Q: What does r²SCAN give for tetragonal Ba1 Co4 P4 Sc1 (P4/mmm, #123)?
A: The reflectance (450 nm) is 38 %, the reflectance (550 nm) is 40 %, the reflectance (633 nm) is 41 % and the reflectance (650 nm) is 43 %.

Q: What does r²SCAN give for orthorhombic Au2 Pd1 Zn8 (Imm2, #44)?
A: The reflectance (450 nm) is 70 %, the reflectance (550 nm) is 69 %, the reflectance (633 nm) is 70 % and the reflectance (650 nm) is 70 %.